Computed values

Crystal & Space group & Method & Formation energy [eV/atom] & lab value \\
\hline
weberite-type Ca$_{2}$Sb$_{2}$O$_{7}$ & - & r2SCAN+rVV10 & -2.43 & - \\
cubic NiO & - & r2SCAN+U & -1.23 & formation enthalpy = -244 kJ/mol (298 K) \\
Rb$_{2}$GeS$_{3}$ & C2/m & DFT-HSE06 & -1.05 & - \\
Hg$_{3}$Bi$_{4}$Sb$_{2}$ & P$\bar{1}$ & r2SCAN+rVV10 & 0.05 & - \\
Cu$_{3}$NbSe$_{2}$S$_{2}$ & Cmm2 & DFT-r2SCAN & -0.67 & - \\
Tl$_{2}$BeCl$_{4}$ & P2$_{1}$/m & r2SCAN+rVV10 & -1.48 & - \\
NbVInC & P-3m1 & DFT-r2SCAN & -0.46 & - \\
Ti$_{2}$Ta$_{3}$Mo$_{4}$ & I4/mmm & DFT-r2SCAN & -0.10 & - \\
MgZr$_{2}$Ag & P4mm & DFT-r2SCAN & -0.10 & - \\
YPd$_{5}$Al$_{2}$ & I4/mmm & DFT-r2SCAN & -0.96 & - \\
Y$_{2}$MgGa$_{2}$ & P4/mbm & DFT-r2SCAN & -0.64 & - \\
Nb3WTe2S6 & Imm2 & rev-vdW-DF2 & -0.88 & - \\
Ta2V3Si & P63/mmc & revTPSS & -0.39 & - \\
Ag3SbTe4 & I-42m & r2SCAN+rVV10 & -0.01 & - \\
wolframite-type MgWO$_{4}$ & P2/c & DFT-HSE06 & -2.45 & formation enthalpy = -366.3 kcal/mol (298 K) \\
ZnGeAsP & Cc & DFT-r2SCAN & -0.26 & - \\
ZnAlAsSe & R3m & DFT-r2SCAN & -0.74 & - \\
TmIn(BO$_{3}$)$_{2}$ & R$\bar{3}$ & DFT-HSE06 & -2.70 & - \\
2H-NbSe$_{2}$ & - & DFT-r2SCAN & -1.01 & - \\
pyrochlore Y$_{2}$Mn$_{2}$O$_{7}$ & - & DFT-r2SCAN & -2.95 & - \\
Ac$_{4}$Ir$_{6}$O$_{19}$ & I23 & DFT-r2SCAN & -1.93 & - \\
Gd$_{3}$YO$_{6}$ & Ia$\bar{3}$ & DFT-r2SCAN & -3.77 & - \\
Ag7Te3S & R3m & r2SCAN+rVV10 & -0.03 & - \\
La$_{5}$CoIn$_{2}$ & Pbam & DFT-r2SCAN & -0.36 & - \\